Calculated properties

GeSi5N8 [Pm] was studied in LDA, where its ΔH_f equals -1.28 eV/atom.